formula & space group & system & method & remark & result \\
\hline
4H-SiC & P6$_{3}$mc, #186 & (F$_{\mathrm{C}}$–v$_{\mathrm{Si}}$) defect complex, on the hexagonal site of C and the quasi-cubic site of Si, net spin 0 μB at charge -1 and 1 μB at charge -2, in a metastable form at charge -2 & DD-r2SCAN + one-dimensional multiphonon theory with HSE06 coupling & a lower electronic state was found; from an extrapolated curve; such values missed their lab check badly, and real capture can be far faster & direct non-radiative multiphonon capture cross-section for electrons at 300 K, defect initially in charge state -1 4.4e-17 cm² \\
ZnGaInO$_{4}$ & P2/m, #10 & Au$_{\mathrm{Ga}}$, with its cations ordered, net spin 0 μB at charge 0 and 1 μB at charge -1 & DD-r2SCAN + one-dimensional multiphonon theory with HSE06 coupling & such values missed their lab check badly, and real capture can be far faster & direct non-radiative multiphonon capture cross-section for electrons at 300 K, defect initially in charge state 0 2.6e-15 cm² \\
β-Si$_{3}$N$_{4}$ & - & Bi$_{\mathrm{Si}}$, net spin 0 μB at charge -1 and 1 μB at charge -2 & r2SCAN + one-dimensional multiphonon theory with HSE06 coupling & it has rearranged away from the named sites; other routes probably dominate; such values missed their lab check badly, and real capture can be far faster & direct non-radiative multiphonon capture cross-section for electrons at 300 K, defect initially in charge state -1 1.4e-20 cm² \\
alpha-Al$_{2}$O$_{3}$ & - & C$_{\mathrm{i}}$, net spin 1 μB at charge +3 and 0 μB at charge +2 & HSE06 + one-dimensional multiphonon theory & the same atoms are lower as another defect; the repulsion is overstated; such values missed their lab check badly, and real capture can be far faster & direct multiphonon hole capture cross-section at 300 K, charge state +2 7.5e-20 cm²; direct multiphonon hole capture cross-section at 150 K, charge state +2 2.1e-21 cm²; direct multiphonon hole capture cross-section at 450 K, charge state +2 3.7e-19 cm²; C$_{p}$ (300 K, direct multiphonon capture, defect charge q = +2 before capture) 6e-13 cm³/s; E$_{a}$(σ$_{p}$) near 300 K, q = +2 before capture 0.11 eV \\
alpha-quartz SiO$_{2}$ & - & Ir$_{\mathrm{Si}}$, net spin 2 μB at charge -1 and 1 μB at charge -2 & DD-r2SCAN + one-dimensional multiphonon theory with HSE06 coupling & from an extrapolated curve; the repulsion is overstated; such values missed their lab check badly, and real capture can be far faster & direct non-radiative multiphonon capture cross-section for electrons at 300 K, defect initially in charge state -1 7.5e-23 cm² \\
m-HfO$_{2}$ & - & Mg$_{\mathrm{Hf}}$, net spin 1 μB at charge -1 and 0 μB at charge -2 & HSE06 + one-dimensional multiphonon theory & one charge is never the lowest (negative U); the host also self-traps holes; from an extrapolated curve; near or past the s-wave limit, so it only shows fast capture; such values missed their lab check badly, and real capture can be far faster & direct multiphonon hole capture cross-section at 300 K, charge state -2 4.3e-12 cm²; direct multiphonon hole capture cross-section at 150 K, charge state -2 9.8e-12 cm²; direct multiphonon hole capture cross-section at 450 K, charge state -2 2.5e-12 cm²; C$_{p}$ (300 K, direct multiphonon capture, defect charge q = -2 before capture) 2.9e-05 cm³/s; E$_{a}$(σ$_{p}$) near 300 K, q = -2 before capture -0.03 eV \\
hexagonal GaN & - & Mo$_{\mathrm{i}}$, net spin 3 μB at charge +3 and 2 μB at charge +2 & DD-r2SCAN + one-dimensional multiphonon theory with HSE06 coupling & from an extrapolated curve; other routes probably dominate; such values missed their lab check badly, and real capture can be far faster & direct non-radiative multiphonon capture cross-section for electrons at 300 K, defect initially in charge state +3 1.3e-18 cm² \\
ZB GaAs & - & Cr$_{\mathrm{Ga}}$, net spin 2 μB at charge +1 and 3 μB at charge 0 & HISS + one-dimensional multiphonon theory with HSE06 coupling & may be a broken-symmetry spin state; such values missed their lab check badly, and real capture can be far faster & direct multiphonon hole capture cross-section at 300 K, charge state 0 3.2e-15 cm² \\
diamond cubic Si & Fd-3m & S on Si's site next to a vacancy of Si, net spin 1 μB at charge +1 and 0 μB at charge 0 & r2SCAN + one-dimensional multiphonon theory with HSE06 coupling & the spin is unsure; a lower electronic state was found; the carrier changes its orbital on the way; from an extrapolated curve; other routes probably dominate; such values missed their lab check badly, and real capture can be far faster & direct non-radiative multiphonon capture cross-section for electrons at 300 K, defect initially in charge state +1 1.3e-13 cm² \\
ZrHfO$_{4}$ & Pc, #7 & Pt$_{\mathrm{Hf}}$, net spin 0 μB at charge -2 and 1 μB at charge -3, in a metastable form at charge -2 & r2SCAN + one-dimensional multiphonon theory with HSE06 coupling & it has rearranged away from the named sites; one charge is never the lowest (negative U); the carrier changes its orbital on the way; the host also self-traps holes; other routes probably dominate; such values missed their lab check badly, and real capture can be far faster & direct multiphonon hole capture cross-section at 300 K, charge state -3 8.2e-20 cm² \\
diamond-cubic Ge & Fd$\bar{3}$m, #227 & Ag$_{\mathrm{Ge}}$, net spin 1 μB at charge -2 and 0 μB at charge -3 & HISS + one-dimensional multiphonon theory with HSE06 coupling & such values missed their lab check badly, and real capture can be far faster & direct non-radiative multiphonon capture cross-section for electrons at 300 K, defect initially in charge state -2 2.2e-19 cm² \\
beta-Ga$_{2}$O$_{3}$ & C2/m, #12 & N$_{\mathrm{i}}$, net spin 1 μB at charge 0 and 0 μB at charge -1, in a metastable form at charge 0 & HSE06 + one-dimensional multiphonon theory & the carrier changes its orbital on the way; such values missed their lab check badly, and real capture can be far faster & direct non-radiative multiphonon capture cross-section for electrons at 300 K, defect initially in charge state 0 1.8e-16 cm²; direct non-radiative multiphonon capture cross-section for electrons at 150 K, defect initially in charge state 0 2.9e-16 cm²; direct non-radiative multiphonon capture cross-section for electrons at 450 K, defect initially in charge state 0 1.2e-16 cm²; electron trapping coefficient at 300 K via direct multiphonon emission, trap charge state 0 prior to capture 4e-09 cm³/s; E$_{σ}$ for electron capture near 300 K, initial charge state q = 0 -0.02 eV \\